Simulation summary

At the scalar-relativistic ωB97M-V level, a neutral Tc atom interacting with a neutral Tl atom in vacuum (lowest state identified, atoms colliding head-on, vs. initial relative kinetic energy) (remark: not checked against measurements; lacks spin-orbit coupling, which matters here) shows a r_min at 1 eV of 2.151 Å, a r_min at 3 eV of 2.019 Å, a r_min at 10 eV of 1.804 Å, a r_min at 30 eV of 1.547 Å and a r_min at 100 eV of 1.246 Å.

At the scalar-relativistic LDA level, a neutral K atom interacting with a neutral V atom in vacuum (lowest state identified, atoms colliding head-on, vs. initial relative kinetic energy) (remark: not checked against measurements) shows a r_min at 1 eV of 1.913 Å, a r_min at 3 eV of 1.712 Å, a r_min at 10 eV of 1.470 Å, a r_min at 30 eV of 1.220 Å, a r_min at 100 eV of 0.930 Å and a r_min at 300 eV of 0.706 Å.

According to scalar-relativistic Hartree-Fock, a neutral N atom interacting with a neutral Sb atom in vacuum (lowest state identified, atoms colliding head-on, vs. initial relative kinetic energy) (remark: not checked against measurements) has a r_min at 1000 eV of 0.4535 Å and a r_min at 3000 eV of 0.2893 Å.

According to scalar-relativistic PBE0, an isolated system of two neutral antimony atoms (lowest state identified, atoms colliding head-on, vs. initial relative kinetic energy) (remark: not checked against measurements) has a r_min at 1000 eV of 0.736 Å and a r_min at 3000 eV of 0.531 Å.

According to scalar-relativistic Hartree-Fock, an isolated pair of neutral S and Ir atoms (lowest electronic state found, head-on collision, by centre-of-mass energy) (remark: not checked against measurements; lacks spin-orbit coupling, which matters here) has a r_min at 1 eV of 1.747 Å, a r_min at 3 eV of 1.666 Å, a r_min at 10 eV of 1.505 Å, a r_min at 30 eV of 1.301 Å and a r_min at 100 eV of 1.052 Å.

According to scalar-relativistic r2SCAN, an isolated pair of neutral Se and I atoms (lowest electronic state found, head-on collision, by centre-of-mass energy) (remark: not checked against measurements) has a r_min at 1000 eV of 0.677 Å and a r_min at 3000 eV of 0.4761 Å.

At the scalar-relativistic PBE0 level, an isolated pair of neutral C and Ar atoms (lowest electronic state found, head-on collision, by centre-of-mass energy) (remark: not checked against measurements) shows a r_min at 1 eV of 1.719 Å, a r_min at 3 eV of 1.460 Å, a r_min at 10 eV of 1.194 Å, a r_min at 30 eV of 0.974 Å, a r_min at 100 eV of 0.741 Å and a r_min at 300 eV of 0.510 Å.

According to scalar-relativistic Hartree-Fock, an isolated pair of neutral B and Os atoms (lowest electronic state found, head-on collision, by centre-of-mass energy) (remark: not checked against measurements; lacks spin-orbit coupling, which matters here) has a r_min at 1 eV of 1.459 Å, a r_min at 3 eV of 1.390 Å, a r_min at 10 eV of 1.243 Å, a r_min at 30 eV of 1.058 Å, a r_min at 100 eV of 0.825 Å and a r_min at 300 eV of 0.618 Å.

According to scalar-relativistic CCSD(T), a neutral Pd atom interacting with a neutral Bi atom in vacuum (lowest state identified, atoms colliding head-on, vs. initial relative kinetic energy) (remark: not checked against measurements; lacks spin-orbit coupling, which matters here) has a r_min at 1 eV of 2.029 Å, a r_min at 3 eV of 1.926 Å, a r_min at 10 eV of 1.753 Å, a r_min at 30 eV of 1.540 Å and a r_min at 100 eV of 1.275 Å.

According to scalar-relativistic r2SCAN, a neutral Ne atom interacting with a neutral Ta atom in vacuum (lowest state identified, atoms colliding head-on, vs. initial relative kinetic energy) (remark: not checked against measurements) has a r_min at 1000 eV of 0.509 Å and a r_min at 3000 eV of 0.3489 Å.

At the scalar-relativistic MP2 level, an isolated pair of neutral Sc and Ti atoms (lowest electronic state found, head-on collision, by centre-of-mass energy) (remark: not checked against measurements; far from CCSD(T), as second order isn't enough) shows a r_min at 1 eV of 1.631 Å, a r_min at 3 eV of 1.551 Å and a r_min at 10 eV of 1.383 Å.

According to scalar-relativistic MP2, a neutral Li atom interacting with a neutral Sr atom in vacuum (lowest state identified, atoms colliding head-on, vs. initial relative kinetic energy) (remark: not checked against measurements; less sure, as one determinant describes the pair poorly) has a r_min at 10 eV of 1.401 Å.